First-principles data

rev-vdW-DF2 predicts that the reaction Ti(CH3CH(CH3)O)3(NH2)* → Ti(CH3CH(CH3)O)3* + NH2* on N/Ti-terminated TiN(100) has a d<sub>TS</sub>(Ti-N), breaking bond of 4.23 Å, a transition-state imaginary-mode wavenumber with immobile slab atoms, sign dropped of 81 cm⁻¹, a net QTAIM charge on the adsorbate in the transition state of -0.84 e and a ΔE<sub>ZPE</sub>‡ for the forward reaction of -0.06 eV.
r2SCAN+rVV10 gives Si(111), with one H on each top Si atom, after replacing 2.6 H per nm² by Cl (1.15 nm² cell) a N<sub>broken</sub> (back bonds, per cell) of 0.0.